DFT results

DFT (PBEsol) predicts that Cl on the Se site (site 2 of 4) in KAsSe2 in Cc (1 in 16) has a substitution energy of -0.2 eV. DFT-LDA gives neutral antisite Ti on the Hf sublattice in Hf6TiN7 in R-3 (28-atom cell) a density of states within about 0.4 eV of the Fermi level of 0.351 states/eV per atom. DFT (PBEsol) gives a neutral Sr vacancy in SrCaAg in I4mm (27-atom cell, from the pure elements) a defect formation energy of 1.1 eV. hybrid DFT (HSE06) predicts that the (10-10) surface plane of Cs2LiCrBr6 in P-3m1 (19.3 Å film) has a largest spin moment on one atom of 2.964 μB. rVV10 predicts that TaMoSe4 in Pmma has a bulk modulus of 46 GPa. PET-MAD-S 1.6 (machine-learned potential) gives Y3Al2S6 in C2/m a volume of 21 Å³ per atom. hybrid DFT (HSE06) predicts that the (10-11) surface plane of WN2 in P6_422 (15.8 Å film) (remark: doubtful: it includes the strain energy of another functional's geometry) has a surface energy of 1.7 J/m². DFT (PBEsol) gives the (110) surface plane of Zr3S in I-4 (15.2 Å film) a surface energy of 1.7 J/m². MACE-MPA-0 (machine-learned potential) predicts that neutral antisite Fe on the Mn sublattice in MnFeCo2 in I-4m2 (32-atom cell, from the pure elements) has a defect formation energy of 0.1 eV. r2SCAN+SOC predicts that the (10-10) surface of PdAuIn2 in P-3m1 (14.5 Å film) (remark: doubtful: it includes the strain energy of another functional's geometry) has a surface energy of 0.8 J/m². SOGGA11 predicts that Sr on the Cs site in CsMg2Zn2As3 in P-4m2 (1 in 4) has a theoretical widest gap near the Fermi level of 0.987 eV and a theoretical gap between filled and empty levels of 0.000 eV. hybrid DFT (HSE06) predicts that a neutral native Tl interstitial in CsTlBr2 in R-3m (28-atom cell, from the pure elements) (remark: doubtful: it includes the strain energy of another functional's geometry) has a defect formation energy of 1.7 eV. HSE12s predicts that a (001) film of FeF2 (about 10 Å thick, with Cl for the outermost F) has a largest spin moment on one atom of 3.660 μB. DFT (PBEsol) gives CuAsO4 in I4_1md an energy of formation of -0.8 eV per atom. DFT (PBEsol) predicts that the (110) surface plane of Mn4FePtNi4 in P4mm (8.2 Å film) has a surface energy of 2.1 J/m². r2SCAN+rVV10 gives Ca2AgN in Cmcm (remark: doubtful: it includes the strain energy of another functional's geometry) an energy of formation of -0.7 eV per atom. DFT (PBEsol) predicts that Sb on the Ge site in Cu7Ge in Fm-3m (1 in 4) (remark: doubtful) has a substitution energy of 0.6 eV. DFT (r2SCAN) gives Ag12In2Sn in I4/m a theoretical band gap of 0.0 eV. DFT (PBEsol) predicts that cubic K2IrBr6 has a density of states within about 0.2 eV of the Fermi level of 0.817 states/eV per atom, a shear modulus (Hill average) of 5.21 GPa, a Young's modulus (Hill average) of 14.17 GPa, an elastic constant C11 of 19.17 GPa, an elastic constant C12 of 15.68 GPa and an elastic constant C44 of 10.39 GPa. HSEsol gives neutral antisite Te on the Cu sublattice (site 2 of 3) in Cu6NbWTe8 in P-4m2 (32-atom cell) (remark: doubtful: a missing or small moment may come from starting with too little spin, or none) a density of states within about 0.4 eV of the Fermi level of 0.230 states/eV per atom. DFT (PBEsol) predicts that Cd on the In site in GdInO3 in P6_3cm (1 in 6) has a lattice constant a of 6.342 Å, a lattice constant c of 12.28 Å, a mean distance from the doped site to its 5 nearest neighbours of 2.189 Å and a change in volume per atom of 0.161 %. hybrid DFT (HSE06) gives the (11-20) surface plane of Cu2FeAlO4 in P-3m1 (4.2 Å film) (remark: doubtful: the result may owe much to the strain of another method's geometry) a theoretical band gap of 1.1 eV. hybrid DFT (HSE06) gives a neutral Se vacancy defect in Cu2Ga2SeTe3 in C2 (32-atom cell, from the pure elements) (remark: doubtful: it includes the strain energy of another functional's geometry) a defect formation energy of 2.8 eV. vdW-DF-cx predicts that the (010) surface plane of ScPt2Si in Cmcm (4.9 Å film) has a work function of 3.5 eV. MACE-MPA-0 (machine-learned potential) gives the (110) surface plane of TaNbCrRu in P4mm (6.6 Å film) a surface energy of 2.2 J/m². DFT (r2SCAN) gives CaMg2S3 in Immm a mean electron mass of 0.46 electron masses. PET-OMat-S (machine-learned potential) predicts that the (001) surface plane of Rh8Ni in I4/mmm (5.6 Å film) has a surface energy of 2.4 J/m². HISS gives a neutral native vanadium interstitial in V2CrGaO6 in R3 (40-atom cell) (remark: doubtful) a theoretical widest gap near the Fermi level of 1.431 eV. DFT (r2SCAN) gives Y on the In site (6-fold site) in Ni2In3 in P-3m1 (1 in 18) a lattice constant a of 4.421 Å, a lattice constant c of 5.280 Å, a mean distance from the doped site to its 6 nearest neighbours of 2.723 Å and a change in volume per atom of 1.580 %. r2SCAN+SOC gives the (100) surface of AgCu in P4/nmm (5.7 Å film) (remark: doubtful: it includes the strain energy of another functional's geometry) a surface energy of 1.3 J/m². DFT-LDA predicts that the (100) surface plane of SrAu5Ga in I-4m2 (10.7 Å film) (remark: doubtful: it includes the strain energy of another functional's geometry) has a surface energy of 1.1 J/m². DFT (PBEsol) predicts that the (10-10) surface plane of Zr2N in P-3m1 (5.6 Å film) has a surface energy of 2.4 J/m².